First-principles data

Task: estimate the r²SCAN molecular dynamics result for the recoil ejection of Cl from the surface of initially bare cubic TaN(100), then modified (added Cl: 7.8 per nm²) (kick along the outward normal to the Cl atom, which has 1 Cl-Ta bond to the surface and is outermost, 0.77 nm² cell at 0 K, one trajectory after a recoil of 4.227 eV).
Answer: local magnetic moment in the atomic spheres of the Cl at 13.02 fs 0.00 μB, local magnetic moment in the atomic spheres of the Cl at 24.98 fs 0.00 μB, local magnetic moment in the atomic spheres of the Cl at 41.73 fs 0.15 μB, local magnetic moment in the atomic spheres of the Cl at 64.18 fs 0.31 μB and local magnetic moment in the atomic spheres of the Cl at 89.45 fs 0.42 μB

Q: What does r²SCAN molecular dynamics give for the recoil ejection of Cl from the surface of initially bare α-Al2O3(0001), then modified (O replaced by 2 Cl: 2.9 per nm²) (kick along the outward normal to the Cl atom, which has 2 Cl-Al bonds to the surface and lies 0.24 Å below the highest atom, 1.37 nm² cell at 0 K, one trajectory after a recoil of 7.816 eV) (remark: the fragment may still share charge with the slab where its flight was stopped)?
A: The local magnetic moment in the atomic spheres of the Cl at 8.36 fs is 0.00 μB, the local magnetic moment in the atomic spheres of the Cl at 17.72 fs is 0.00 μB, the local magnetic moment in the atomic spheres of the Cl at 26.6 fs is 0.00 μB, the local magnetic moment in the atomic spheres of the Cl at 38.8 fs is 0.00 μB, the local magnetic moment in the atomic spheres of the Cl at 52.81 fs is 0.22 μB and the local magnetic moment in the atomic spheres of the Cl at 65.7 fs is 0.20 μB.